## MgAgHg intermetallic (No. 107)
r2SCAN results
volume per atom: 19.1 Å^3/atom

## barium gold germanide (Ba₃Au₄Ge₄) (No. 71)
r2SCAN results
volume per atom: 25.6 Å^3/atom

## Cd8Al8Sb8Te7Se (P1)
HSEsol results
volume per atom: 30.6 Å^3/atom

## SrCu₄Au₈ intermetallic (No. 139), (001) facet
r2SCAN results
E_surf: 1.06 J/m^2

## Ga3SiCN3 (Pm)
HSE06 results
calculated energy band gap: 3.86 eV

## magnesium cadmium selenide (MgCdSe₂) (No. 33)
HSE06 results
calculated smallest valence-to-conduction band separation at the same k-point: 2.58 eV
calculated SOC-corrected band gap: 2.45 eV
calculated density: 4.43 g cm⁻³
ΔE vs. competing phases: 2 meV atom⁻¹

## titanium tungsten selenide (TiW₁₇Se₃₆) (No. 187)
r2SCAN+rVV10 results
formation energy from the elements: -0.63 eV per atom

## SnZn₂GeP₄ (No. 82), (110) facet, atoms: as cut, against: water
r2SCAN+rVV10 results
depth of the valence band maximum below the vacuum level in semilocal DFT: 5.33 eV
semilocal EA: 3.94 eV
height of the semi-local DFT conduction band edge above the water reduction level at pH 7: 0.09 eV
E(O₂/H₂O) − E_VBM (semilocal DFT, pH 7): 0.08 eV
limiting overpotential available for splitting neutral water from non-hybrid DFT: 0.08 eV

## Ba₂SeO₅ (No. 107)
HSE06 results
formation energy from the elements: -1.93 eV per atom

## SD-Li₂PO₂N
the study of doping limits (r2SCAN+rVV10, against HSE06's band edges) results
n-type doping limit below the conduction band minimum: 2.81 eV
E_F − E_V at the p-type doping limit: 1.54 eV
lower of the n-type and p-type doping limits: 1.54 eV

## SrGeSe₂ (No. 26)
the study of doping limits (r2SCAN+rVV10, against HSE06's band edges) results
n-type doping limit below the conduction band minimum: -0.16 eV
E_F − E_V at the p-type doping limit: -0.10 eV

## Al₃Ca₃SbSi₂O₁₄ (No. 150)
r2SCAN+U ΔSCF, scaled to measurement results
estimated lowest 4f→5d absorption energy of Ce³⁺: 3.64 eV

## AuCu₂AsTe₄ (No. 121), (101) facet
r2SCAN+rVV10 results
E_surf: 0.43 J/m^2

## scandium molybdenum silicide (Sc₃Mo₂Si₃) (No. 193)
r2SCAN results
shear modulus: 95 GPa
E: 235 GPa

## calcium scandate (No. 62), (001) facet
r2SCAN+rVV10 results
semilocal EA: 2.15 eV
depth of the valence band maximum below the vacuum level in semilocal DFT: 6.16 eV

## LaAl₄ intermetallic (No. 139)
r2SCAN+rVV10, harmonic results
lowest Γ-point optical phonon frequency (r2SCAN, negative if imaginary): 112 1/cm
r2SCAN maximum zone-center phonon frequency without the nonanalytic correction: 374 1/cm
lowest cell-doubling phonon frequency (r2SCAN, negative if imaginary): 44 1/cm
r2SCAN imaginary soft-mode frequency (most negative value, 0 if none): 0 1/cm
maximum phonon frequency (r2SCAN): 391 1/cm
⟨ω_ph⟩ (r2SCAN): 210 1/cm